formula; case; method; remark; E_bind (>0 if bound) with respect to 3 separate H_i at 4.9 Å inside a-In2O3, E_F at the a-In2O3 valence-band maximum [eV]; E_b (positive = bound) vs. 3 isolated interstitial H atoms 4.9 Å into a-In2O3, E_F at midgap of a-In2O3 [eV]
an In vacancy with added 3 H near the interface of amorphous HfO2 on amorphous In2O3; 3.0 Å into the amorphous In2O3 from interface 1; HSE06; "one site in one model; includes a wider rearrangement of the stack; an unsure charge correction; not checked against measurements"; 0.10; -0.10